Computed values

formula	symmetry	theory	remark	formation energy [eV atom⁻¹]	observed
Mg3O12Si4Zn	C2, #5	PBE	doubtful: it includes the strain energy of another functional's geometry	-2.65	-
BrN3SnTi2	P4/mmm, #123	PBE	doubtful: it includes the strain energy of another functional's geometry	-0.72	-
GaSn	P6_3/mmc, #194	LDA	doubtful: it includes the strain energy of another functional's geometry	0.07	-
yuanjiangite (AuSn)	-	MACE-MPA-0 (machine-learned potential)	-	-0.18	formation enthalpy -30.5 kJ/mol (hexagonal, 298 K)